Computed values

Compound, Symmetry, Method, Remark, Magnetic moment [μB/atom]
TiLiNaCl₆, R3̄, r2SCAN+rVV10, -, 0.00
Pb₆PdLa₂, Fm3̄m, r2SCAN, -, 0.00
ZnPdLi₂, F4̄3m, r2SCAN, -, 0.00
CsLiMg₃B₈F₃₂, P1̄, r2SCAN, -, 0.00
SnNi₅Si, P4/mmm, r2SCAN, -, 0.00
Ni₃MgLi₂O₈, R3̄m, r2SCAN, -, 0.00
ThCu₁₅Sr₃₉NaO₆₄, P1, r2SCAN+U, -, 0.00
GaNdSrO₄, P2₁/c, r2SCAN, 4f moments left out, 0.00
arsenious oxide, Pccn, r2SCAN, -, 0.00
ZrSe₅, Cmcm, rev-vdW-DF2, -, 0.00
AcLaP₂, R3̄m, r2SCAN, -, 0.00
CdAgSb₂Se₃S₂, R3m, r2SCAN+rVV10, -, 0.00
Zn₂CdHgTi₄B₇, P3̄m1, r2SCAN, -, 0.00
Co₂AsP₃, P2₁, r2SCAN, -, 0.00
GeSi₂C₃, Cmc2₁, HSE06+D3, -, 0.00
B₂As₃S₂, P3, r2SCAN+rVV10, -, 0.00
Ba2ThPd3, Immm, r2SCAN, -, 0.00
Al₃Ba₂Li₃K₂As₆, P4̄m2, r2SCAN+rVV10, -, 0.00
Mo₈PdCo₇Sr₁₆O₄₈, P1̄, r2SCAN+U, -, 0.04
Bi₄Na₅S₉, I4/mmm, r2SCAN+rVV10, -, 0.00
Zr₃CsSe₆, P3̄1m, r2SCAN, -, 0.00
Au₅Cu₂Pt, P4/mmm, r2SCAN, -, 0.00
Bi₄RuMo, P2₁2₁2, r2SCAN+rVV10, -, 0.00
HfMnLi₂O₄, P4₁22, r2SCAN+U, -, 0.00
MoHfO₅, Pnma, r2SCAN, -, 0.00
Cs2Se2, Pbam, r2SCAN+rVV10, -, 0.00
InTlF₄, C2/c, r2SCAN, -, 0.00
NbBO4, I41/amd, r2SCAN+rVV10, -, 0.00
Ca₃SbAs, Pnma, r2SCAN+rVV10, -, 0.00
Cd₂HgSe₂S, Cmc2₁, r2SCAN+rVV10, -, 0.00
Ga₂ZnSiAs₄, P4̄2m, r2SCAN+rVV10, -, 0.00
CoGaB, Cmmm, r2SCAN, -, 0.00